Within r²SCAN, neutral antisite Co on the Ni sublattice (next to 4 Co and 8 Ni) in Ni3PtCo (I4mm, #107) (supercell size: 25 atoms, reference: pure elements) is found to have a defect formation energy of -0.2 eV. Within r2SCAN+D3(BJ)-ATM+SOC, a neutral Pd vacancy defect (site 5 of 5) in In3Pd12Pt (P4/mmm, #123) (supercell size: 32 atoms, reference: pure elements) (remark: doubtful: it includes the strain energy of another functional's geometry) is found to have a defect formation energy of 1.2 eV.